Simulation summary

Crystal; Case; Method; Remark; Impurity segregation energy with respect to a substitutional lattice site in bulk Al3Sc (negative if bound) [eV]
Cl substituting for Al at the Σ5 (210)[001] symmetric tilt grain boundary in L12 Al3Sc; substituting for Al 0.6 Å from the boundary plane, one solute atom per 1.12 nm²; r2SCAN meta-GGA; "not checked against measurements; the solute relaxes over 1 Å off that site"; -0.75